DFT results

With r²SCAN, we obtain for oxygen vacancy with incorporated hydrogen near the interface between amorphous Al2O3 and the amorphous InGaZn4O7 beneath it (0.2 Å into the amorphous InGaZn4O7 from interface 2) (remark: one site in one model; a lower structure may be missing; the passivant doesn't stay bonded at the defect; includes a wider rearrangement of the stack; not checked against measurements) a binding energy of H relative to interstitial H at 6.9 Å into the amorphous InGaZn4O7, positive for bound, EF at the a-InGaZn4O7 VBM of 0.19 eV, a hydrogen binding energy with respect to interstitial H 6.9 Å into amorphous InGaZn4O7 (positive = bound), Fermi level in the middle of the amorphous InGaZn4O7 band gap of 0.19 eV and a H dissociation energy to interstitial H 6.9 Å into a-InGaZn4O7, EF at the CBM of a-InGaZn4O7 of 0.19 eV.